Computed values

amorphous In-Ga-Zn-O (In:Ga:Zn = 2:3:1), Ga atom (neighbours O at 1.85, 1.87 and 1.88 Å; H at 1.55 Å; nearest metal Ga at 2.95 Å; 1.55 Å from the defect) at an O vacancy holding two H (charge 0; as two H on metals; the missing O was bonded to 1 In, 2 Ga and 1 Zn; nearest metals Ga at 2.0 Å, Ga at 2.2 Å, In at 2.3 Å, Zn at 2.8 Å and Ga at 3.4 Å) by HSE06 ΔSCF on r2SCAN geometries (remark: not checked against measurements; a learned potential made the glass) -> core-level Ga 2p binding-energy shift (relative to its element's mean in the defect-free film) -0.32 eV
amorphous In-Ga-Zn-O (In:Ga:Zn = 1:2:1), Ga atom (neighbours O at 1.85, 1.92 and 1.92 Å; H at 1.53 Å; nearest metal Ga at 2.94 Å; 1.53 Å from the defect) at interstitial H (charge -1; as H on metal; nearest metals Ga at 1.5 Å, Zn at 2.3 Å, Ga at 3.1 Å, Ga at 3.2 Å and Ga at 3.2 Å) by r2SCAN ΔSCF (remark: not checked against measurements; a learned potential made the glass; usually not the lowest form at this charge; without the cell's charged background, about 0.2 eV higher per unit of positive charge) -> core-level Ga 2p binding-energy shift (relative to its element's mean in the defect-free film) 0.30 eV
amorphous indium gallium oxide with an atomic In:Ga ratio of 1:5, Ga atom (with a share of the trapped electrons; neighbours O at 1.89, 1.91 and 1.94 Å; nearest metal Ga at 2.41 Å; 4.45 Å from the defect) at interstitial H (charge -1; as a hydroxyl; nearest metals Ga at 2.3 Å, Ga at 2.5 Å, Ga at 2.6 Å, Ga at 2.7 Å and Ga at 2.7 Å) by r2SCAN ΔSCF (remark: not checked against measurements; a learned potential made the glass; metals trap two of the electrons, and in HSE06 such forms are almost never as stable as charge +1; includes a lasting rearrangement of the glass; without the cell's charged background, about 0.2 eV higher per unit of positive charge) -> core-level Ga 2p binding-energy shift (relative to its element's mean in the defect-free film) -0.61 eV
glassy Ga2O3, Ga atom (with a share of the trapped electrons; neighbours O at 1.90 and 1.95 Å; H at 1.68 Å; nearest metal Ga at 2.47 Å; 1.2 Å from the defect) at an O vacancy with one H 2.4 Å away (charge -1; as H on metal; the missing O was bonded to 4 Ga; the metals nearest to the vacant site are Ga at 1.2 Å, Ga at 1.5 Å, Ga at 3.2 Å, Ga at 3.4 Å and Ga at 3.4 Å) by r2SCAN ΔSCF (remark: not checked against measurements; a learned potential made the glass; metals trap two of the electrons; without the cell's charged background, about 0.2 eV higher per unit of positive charge) -> core-level Ga 2p binding-energy shift (relative to its element's mean in the defect-free film) -0.02 eV